{"formula": "alpha-cristobalite SiO2 (101) surface carrying 4.9 × 10¹⁴ single silanols/cm²", "case": "band of the umbrella of CH3 bonded to C (mixed with the bend of CH bonded to two C and O; 5 modes per cell) at the reacting site after the step O-SiMe3* + [AlMe2(OiPr)]2 → O-Al2Me3(OiPr)2* + SiMe4 (earlier: SiMe3(NMe2) binds at O-H and loses NMe2 as HNMe2), 1.6 nm² cell", "xc": "r2SCAN+rVV10", "remark": "not checked against measurements; the product may have lower forms", "infrared intensity (per cell, field normal to the surface) [km/mol]": 21}